cubic In2O3, Mg substitutional on In, charge +1, spin 1, on the In site with 6 O at a mean 2.19 Å, about C1 symmetry, nucleus: In with 5 O at 2.08 to 2.20 Å, 2.53 Å from the atom with the most spin by HSE06 (remark: a lower, rearranged state exists; the isotropic part lacks core polarization) → ¹¹⁵In HFC tensor principal value closest to zero -129 MHz, ¹¹⁵In A-tensor principal component (middle in magnitude) -132 MHz, principal ¹¹⁵In hyperfine coupling constant of largest magnitude -134 MHz